low-density non-crystalline InGaZnO4 (mass density 4.75 g/cm³), Zn atom (bonded to 4 O at 1.90 to 2.22 Å), quenched sample no. 5, free of defects | r2SCAN (remark: such values missed their lab check; a learned potential made the glass; the sign means little, as η is near 1) | quadrupole coupling C_Q of ⁶⁷Zn 22.8 MHz | field-gradient asymmetry η 0.98